Compound	Symmetry	System	Functional	Remark	Highest zone-center phonon [cm-1]
Ga1 N8 Sc1 Y6	P2/m, monoclinic	-	SevenNet-l3i5 (machine-learned potential)	without LO-TO splitting	579
Ga1 Hg1 Sb1 Te1	R3m, rhombohedral	-	SevenNet-l3i5 (machine-learned potential)	without LO-TO splitting	161
Hg3 S1 Te2	Imm2, orthorhombic	-	vdW-DF2	without LO-TO splitting	198
H1 K1 Se1	P2₁/m, monoclinic	-	PBE0	doubtful: it relaxed to a cell whose proportions differ from the given one's by over 8%; without LO-TO splitting	2380
C₅H₈NO₃PS	P2₁/c, monoclinic	under 1.5 GPa	MACE-MPA-0+D3(BJ) (machine-learned potential)	doubtful: it relaxed to a cell whose proportions differ from the given one's by over 8%; without LO-TO splitting	3194
As1 Fe3	Pm-3n, cubic	-	MACE-MPA-0 (machine-learned potential)	without LO-TO splitting	298
MgCdHg2Se4	R3m	-	PET-MAD-S 1.6+D3(BJ) (machine-learned potential)	without LO-TO splitting	304
Nb2VMo	P4/mmm	-	MACE-MPA-0 (machine-learned potential)	without LO-TO splitting	238